{"compound": "α′-Ag₃In", "system": "+3.6% axial strain along [111] at fixed cross-section", "method": "LAK", "near-Fermi-level density of states (DOS, window half-width ≈ 0.2 eV) [states/eV per atom]": 0.292, "mean Fermi velocity ⟨vF⟩ [10⁵ m/s]": 12.78}
{"compound": "MnB4", "space_group": "Pnnm", "system": "-0.75% uniaxial strain along [001]", "method": "PBEsol", "near-Fermi-level density of states (DOS, window half-width ≈ 0.2 eV) [states/eV per atom]": 0.198, "spin polarisation in the vicinity of the Fermi level [%]": -11.96, "maximum site-projected spin moment [Bohr magnetons]": 0.541, "strain energy Es [meV per atom]": 0.629, "stress along the uniaxial loading direction (positive for tension) [GPa]": -3.476}
{"compound": "In₅RuSc", "space_group": "#123", "method": "PBEsol+SOC", "near-Fermi-level density of states (DOS, window half-width ≈ 0.2 eV) [states/eV per atom]": 0.438}
{"compound": "tetragonal chromium monoboride", "method": "LDA", "near-Fermi-level density of states (DOS, window half-width ≈ 0.2 eV) [states/eV per atom]": 0.536}
{"compound": "Cu3ZnTe4", "space_group": "P-43m", "method": "r2SCAN", "near-Fermi-level density of states (DOS, window half-width ≈ 0.2 eV) [states/eV per atom]": 0.567}
{"compound": "CoCu2AuIn2", "space_group": "P-4m2", "method": "PBEsol", "near-Fermi-level density of states (DOS, window half-width ≈ 0.2 eV) [states/eV per atom]": 0.482}
{"compound": "RhPtAl2", "space_group": "Fm-3m", "method": "r2SCAN", "near-Fermi-level density of states (DOS, window half-width ≈ 0.2 eV) [states/eV per atom]": 0.620, "mean Fermi velocity ⟨vF⟩ [10⁵ m/s]": 5.083}
{"compound": "Ca₂Ni₃", "space_group": "#164", "method": "HSE06", "near-Fermi-level density of states (DOS, window half-width ≈ 0.2 eV) [states/eV per atom]": 0.512, "arithmetic mean of the Voigt and Reuss shear moduli [GPa]": 20.50, "VRH Young's modulus [GPa]": 52.75, "C11 [GPa]": 123.1, "C12 [GPa]": 45.69, "C13 [GPa]": 8.78}
{"compound": "AuW₃", "space_group": "#223", "system": "+1.6% axial strain along [111] at fixed cross-section", "method": "rev-vdW-DF2", "remark": "doubtful", "near-Fermi-level density of states (DOS, window half-width ≈ 0.2 eV) [states/eV per atom]": 0.652}
{"compound": "SrAg2Ga3", "space_group": "P6/mmm", "method": "AM05", "near-Fermi-level density of states (DOS, window half-width ≈ 0.2 eV) [states/eV per atom]": 0.290}
{"compound": "CoPd₂Pt₂", "space_group": "#139", "method": "r2SCAN", "near-Fermi-level density of states (DOS, window half-width ≈ 0.2 eV) [states/eV per atom]": 1.034, "spin polarisation in the vicinity of the Fermi level [%]": -42.77, "maximum site-projected spin moment [Bohr magnetons]": 2.237}
{"compound": "S₂Se₄TiW₂", "space_group": "#156", "system": "-3.6% axial strain along [11-20] at fixed cross-section", "method": "LDA", "near-Fermi-level density of states (DOS, window half-width ≈ 0.2 eV) [states/eV per atom]": 0.224}
{"compound": "CRe₂Si₂Y₂", "space_group": "#12", "system": "at p = 12 GPa", "method": "PBEsol", "near-Fermi-level density of states (DOS, window half-width ≈ 0.2 eV) [states/eV per atom]": 0.505}
{"compound": "Cl₆Cu₂Mo", "space_group": "#148", "system": "biaxial ε∥ = +1.5%, (0001) plane", "method": "rev-vdW-DF2", "near-Fermi-level density of states (DOS, window half-width ≈ 0.2 eV) [states/eV per atom]": 0.501, "spin polarisation in the vicinity of the Fermi level [%]": 99.99, "maximum site-projected spin moment [Bohr magnetons]": 1.753, "strain energy Es [meV per atom]": 1.376, "mean in-plane stress σ∥ (positive = tensile) [GPa]": 0.879}
{"compound": "CHf₄N", "space_group": "#119", "method": "r2SCAN", "near-Fermi-level density of states (DOS, window half-width ≈ 0.2 eV) [states/eV per atom]": 0.359}
{"compound": "ordered Ti₀.₈Zr₀.₂Fe", "space_group": "#123", "system": "fixed Hf₄ZrFe₅ cell", "method": "LDA", "near-Fermi-level density of states (DOS, window half-width ≈ 0.2 eV) [states/eV per atom]": 0.553, "maximum site-projected spin moment [Bohr magnetons]": 0.000}
{"compound": "MoNO₂Sr", "space_group": "#123", "method": "optB88-vdW", "near-Fermi-level density of states (DOS, window half-width ≈ 0.2 eV) [states/eV per atom]": 0.226}
{"compound": "Pd₃Pt₃Y₂", "space_group": "#47", "system": "+3% (001) biaxial strain, out-of-plane dimension fixed", "method": "PBEsol", "near-Fermi-level density of states (DOS, window half-width ≈ 0.2 eV) [states/eV per atom]": 0.760, "strain energy Es [meV per atom]": 29.77, "mean in-plane stress σ∥ (positive = tensile) [GPa]": 9.375}
{"compound": "CuPPtTe₂", "space_group": "#36", "system": "biaxial ε∥ = +2%, (100) plane", "method": "r2SCAN", "near-Fermi-level density of states (DOS, window half-width ≈ 0.2 eV) [states/eV per atom]": 0.251, "strain energy Es [meV per atom]": 8.367, "mean in-plane stress σ∥ (positive = tensile) [GPa]": 2.998}
{"compound": "SSbSc₂", "space_group": "#166", "system": "fixed Sc₂BiS cell", "method": "PBEsol", "near-Fermi-level density of states (DOS, window half-width ≈ 0.2 eV) [states/eV per atom]": 0.495, "mean Fermi velocity ⟨vF⟩ [10⁵ m/s]": 4.586}
{"compound": "Ag₆MgTa", "space_group": "#123", "system": "fixed MgTaPd₆ cell", "method": "HSE06", "near-Fermi-level density of states (DOS, window half-width ≈ 0.2 eV) [states/eV per atom]": 0.414}
{"compound": "N₂PbTi₄Zn", "space_group": "#187", "method": "r2SCAN-L", "near-Fermi-level density of states (DOS, window half-width ≈ 0.2 eV) [states/eV per atom]": 0.616}
{"compound": "Hf₂OZr", "space_group": "#9", "method": "HISS", "near-Fermi-level density of states (DOS, window half-width ≈ 0.2 eV) [states/eV per atom]": 0.202}
{"compound": "Bi₄LiPt₃Sr₂", "space_group": "#115", "method": "mBEEF", "near-Fermi-level density of states (DOS, window half-width ≈ 0.2 eV) [states/eV per atom]": 0.363}
{"compound": "Co₃Cu₄Pt", "space_group": "#10", "system": "biaxial ε∥ = +1.6%, (001) plane", "method": "r2SCAN", "near-Fermi-level density of states (DOS, window half-width ≈ 0.2 eV) [states/eV per atom]": 0.588, "spin polarisation in the vicinity of the Fermi level [%]": -54.51, "maximum site-projected spin moment [Bohr magnetons]": 1.982, "strain energy Es [meV per atom]": 1.757, "mean in-plane stress σ∥ (positive = tensile) [GPa]": 1.485}
{"compound": "As₂NiU", "space_group": "#129", "method": "LDA+SOC", "remark": "not the ground state", "near-Fermi-level density of states (DOS, window half-width ≈ 0.2 eV) [states/eV per atom]": 1.446, "maximum site-projected spin moment [Bohr magnetons]": 0.887, "maximum on-site orbital magnetic moment (absolute value) [Bohr magnetons]": 1.586}
{"compound": "GeInP", "space_group": "#186", "method": "PBEsol", "near-Fermi-level density of states (DOS, window half-width ≈ 0.2 eV) [states/eV per atom]": 0.426}
{"compound": "molybdenum sesquisulfide", "space_group": "#11", "system": "biaxial ε∥ = +1.5%, (001) plane", "method": "AM05", "remark": "doubtful: the average over energy may be far from the value at the Fermi level itself, and can even change the other way", "near-Fermi-level density of states (DOS, window half-width ≈ 0.2 eV) [states/eV per atom]": 0.443}
{"compound": "CuPbSr", "space_group": "#194", "system": "fixed SrCuGe cell", "method": "vdW-DF-C09", "near-Fermi-level density of states (DOS, window half-width ≈ 0.2 eV) [states/eV per atom]": 0.766}
{"compound": "Co₄Ni", "space_group": "#71", "system": "biaxial ε∥ = -1.6%, (100) plane", "method": "r2SCAN", "near-Fermi-level density of states (DOS, window half-width ≈ 0.2 eV) [states/eV per atom]": 0.882, "spin polarisation in the vicinity of the Fermi level [%]": -69.80, "maximum site-projected spin moment [Bohr magnetons]": 1.897}
{"compound": "HfNb2P", "space_group": "Cmcm", "system": "+4.5% biaxial strain in the (001) plane", "method": "r2SCAN", "near-Fermi-level density of states (DOS, window half-width ≈ 0.2 eV) [states/eV per atom]": 0.419, "strain energy Es [meV per atom]": 60.98, "mean in-plane stress σ∥ (positive = tensile) [GPa]": 11.83}
{"compound": "sodium zinc antimonide", "space_group": "#129", "system": "biaxial ε∥ = +3%, (001) plane", "method": "PBEsol", "near-Fermi-level density of states (DOS, window half-width ≈ 0.2 eV) [states/eV per atom]": 0.170, "strain energy Es [meV per atom]": 8.277, "mean in-plane stress σ∥ (positive = tensile) [GPa]": 1.861}